DFT results

AlNiCo2 in P4/mmm, #123, at 6 GPa
functional: revTPSS
D(E) averaged from about 0.2 eV below to about 0.2 eV above E_F: 1.003 states/eV per atom
average electron speed at the Fermi level: 1.987 10⁵ m/s
electron spin polarization in an energy window around E_F: -75.63 %
max. atomic spin moment m_s: 1.391 Bohr magnetons

Al2Pt2LaSc in P-3m1, #164, at 8 GPa
functional: vdW-DF3-opt1
D(E) averaged from about 0.2 eV below to about 0.2 eV above E_F: 0.577 states/eV per atom